Calculated properties

DFT (LDA) predicts that MnCo (P-6m2) (on the lattice of TiCo) has a net spin moment of 1.79 μ_B/atom.
LDA+U gives Mn₂ZrTiO₆ (R3) (+3.6% (0001) biaxial strain, out-of-plane dimension fixed) (remark: not the ground state) a net spin moment of 1.00 μ_B/atom.